With DFT (r2SCAN), we obtain for a (100)-oriented surface of Pd₈SbTe₂ (space group C2/m, #12) (7.1 Å film) a mean distance to the nearest neighbour of 2.676 Å, a distance between the film's outermost nuclei of 5.704 Å and a shortest distance between two atoms of 2.622 Å. Calculations on a (100)-oriented surface of Hg₅S₂Se₂Te (space group I4̄m2, #119) (6.5 Å film) with DFT (r2SCAN) yield a mean distance to the nearest neighbour of 2.602 Å, a distance between the film's outermost nuclei of 5.055 Å and a shortest distance between two atoms of 2.513 Å. Calculations on a (110)-oriented film of InPtZn (about 11 Å thick, with Sn for the outermost In) with DFT (PBEsol) yield a mean distance to the nearest neighbour of 2.601 Å, a height between the outermost atoms of 8.956 Å and a distance from a replaced site to the nearest atom of the rest of the film of 2.637 Å. With DFT (r2SCAN), we obtain for a (112̄0)-oriented surface of Mg₂Pd₃Sn₃ (space group P6₃/mcm, #193) (7.9 Å film) a mean distance to the nearest neighbour of 2.657 Å, a distance between the film's outermost nuclei of 7.529 Å and a shortest distance between two atoms of 2.516 Å. Calculations on a (100)-oriented surface of GaSc (space group Cmcm, #63) (11.9 Å film) with DFT (r2SCAN) yield a mean distance to the nearest neighbour of 2.660 Å, a distance between the film's outermost nuclei of 9.776 Å and a shortest distance between two atoms of 2.532 Å. With DFT (r2SCAN), we obtain for a (101̄0)-oriented surface of In₂La₃Mg₃Pd (space group P6̄2m, #189) (13.2 Å film) a mean distance to the nearest neighbour of 2.995 Å, a distance between the film's outermost nuclei of 11.74 Å and a shortest distance between two atoms of 2.912 Å. With DFT (PBEsol), we obtain for the (010) surface of Ge3Se2Te (space group P21/m) (10.1 Å film) a mean distance to the nearest neighbour of 2.576 Å, a distance between the film's outermost nuclei of 8.072 Å and a shortest distance between two atoms of 2.391 Å. With DFT (PBEsol), we obtain for a (110)-oriented surface of MgNNi (space group P4/mmm, #123) (11.0 Å film) a mean distance to the nearest neighbour of 1.905 Å, a distance between the film's outermost nuclei of 8.980 Å and a shortest distance between two atoms of 1.770 Å. Calculations on a (010)-oriented film of NiPt₃W (about 14 Å thick (on the ordered crystal's own axes), with Pd for the outermost Pt) with DFT (PBEsol) yield a mean distance to the nearest neighbour of 2.634 Å, a height between the outermost atoms of 12.13 Å and a distance from a replaced site to the nearest atom of the rest of the film of 2.626 Å. Calculations on a (100)-oriented surface of Au₂CaIn₂ (space group I4/mmm, #139) (4.3 Å film) with DFT (r2SCAN) yield a mean distance to the nearest neighbour of 2.864 Å, a distance between the film's outermost nuclei of 3.070 Å and a shortest distance between two atoms of 2.825 Å. Calculations on the (110) surface of HgTl (space group Pm-3m) (5.3 Å film) with DFT (r2SCAN) yield a mean distance to the nearest neighbour of 3.317 Å, a distance between the film's outermost nuclei of 2.869 Å and a shortest distance between two atoms of 3.317 Å. With DFT (r2SCAN), we obtain for a (010)-oriented surface of Ge₂MoSi₂W (space group Amm2, #38) (9.2 Å film) a mean distance to the nearest neighbour of 2.534 Å, a distance between the film's outermost nuclei of 7.368 Å and a shortest distance between two atoms of 2.505 Å. Calculations on a (001)-oriented surface of CCaO₃ (space group P1̄, #2) (18.7 Å film) with hybrid DFT (HSE06) yield a mean distance to the nearest neighbour of 1.487 Å, a distance between the film's outermost nuclei of 16.82 Å and a shortest distance between two atoms of 1.270 Å. With DFT (PBEsol), we obtain for the (101) surface of PrCo2B2 (space group I4/mmm) (6.6 Å film) a mean distance to the nearest neighbour of 2.097 Å, a distance between the film's outermost nuclei of 4.980 Å and a shortest distance between two atoms of 1.896 Å. With r2SCAN+D3(BJ), we obtain for a sheet of Mo2ReSe6 (space group Cm) (2 layers) a mean distance to the nearest neighbour of 2.501 Å, a height between the outermost atoms of 9.811 Å and a mean spacing of the layers of 6.451 Å. Calculations on a (112̄0)-oriented surface of MgS₃Te₂Zn₄ (space group R3m, #160) (6.0 Å film) with hybrid DFT (HSE06) yield a mean distance to the nearest neighbour of 2.403 Å, a distance between the film's outermost nuclei of 5.025 Å and a shortest distance between two atoms of 2.264 Å. With DFT (r2SCAN), we obtain for a (112̄0)-oriented surface of HgS₂Sn (space group P3̄m1, #164) (10.9 Å film) a mean distance to the nearest neighbour of 2.618 Å, a distance between the film's outermost nuclei of 9.779 Å and a shortest distance between two atoms of 2.358 Å. With DFT (PBEsol), we obtain for a (101̄0)-oriented surface of AgDySn (space group P6₃mc, #186) (4.1 Å film) a mean distance to the nearest neighbour of 2.861 Å, a distance between the film's outermost nuclei of 2.565 Å and a shortest distance between two atoms of 2.706 Å. Calculations on a sheet of WMoS3Se (space group Cm) (3 layers) with r2SCAN+D3(BJ) yield a mean distance to the nearest neighbour of 2.421 Å, a height between the outermost atoms of 15.89 Å and a mean spacing of the layers of 6.309 Å. With DFT (r2SCAN), we obtain for a (110)-oriented surface of AlY₂Zn (space group P4/mmm, #123) (5.0 Å film) a mean distance to the nearest neighbour of 3.000 Å, a distance between the film's outermost nuclei of 2.904 Å and a shortest distance between two atoms of 2.988 Å. With DFT (r2SCAN), we obtain for a (100)-oriented surface of Ni₅V (space group Cmmm, #65) (7.0 Å film) a mean distance to the nearest neighbour of 2.379 Å, a distance between the film's outermost nuclei of 5.219 Å and a shortest distance between two atoms of 2.364 Å. With DFT (PBEsol), we obtain for a (100)-oriented surface of EuGe₃Pt (space group I4mm, #107) (6.7 Å film) a mean distance to the nearest neighbour of 2.588 Å, a distance between the film's outermost nuclei of 4.738 Å and a shortest distance between two atoms of 2.402 Å. Calculations on a (110)-oriented film of Al₃LaSc₂ (about 12 Å thick (on the ordered crystal's own axes), with In for the outermost Al) with DFT (PBEsol) yield a mean distance to the nearest neighbour of 2.942 Å, a height between the outermost atoms of 10.41 Å and a distance from a replaced site to the nearest atom of the rest of the film of 2.918 Å. With DFT (PBEsol), we obtain for a (100)-oriented surface of Al₄U (space group Imma, #74) (4.3 Å film) (remark: not the ground state) a mean distance to the nearest neighbour of 2.787 Å, a distance between the film's outermost nuclei of 2.445 Å and a shortest distance between two atoms of 2.719 Å.